Simulation summary

Formula, Symmetry, Case, Theory, Remark, Result
V₄Ru₄Ni₅, "I4/m, #87", "(101) slab, 10.4 Å film", HISS, -, WF 4.2 eV
Sr₂TiPtO₆, "I4/m, #87", "Ga on the Pt site (Ga_Pt), 1 in 4", r2SCAN+D3(BJ), -, energy of substitution -3.2 eV
CaRh2GaSi, I4mm, "In substituting for Ga, 1 in 5", PBEsol, -, density of states N(E) averaged over approximately E_F ± 0.4 eV 0.402 states/eV per atom
Ta₂Ti₂Mo₅, "Fmm2, #42", -, LDA, doubtful: it includes the strain energy of another functional's geometry, heat of formation -0.1 eV atom⁻¹